Simulation summary

Crystal  Space group  Method  Computed bandgap energy [eV]
AgAl  Pnma  DFT-HSE06  0.0
In$_2$Al$_2$N$_3$P  Cm, no. 8  HISS+SOC  1.2